SbPS₃ in #31 / HSEsol (remark: doubtful: it includes the strain energy of another functional's geometry) / ΔE_mix vs. Pnma Sb₂S₃ and Pnma P₂S₃ 41.41 meV atom⁻¹
SbP₃S₆ in #26 / HSEsol (remark: doubtful: it includes the strain energy of another functional's geometry) / ΔE_mix vs. Pnma Sb₂S₃ and Pnma P₂S₃ 25.88 meV atom⁻¹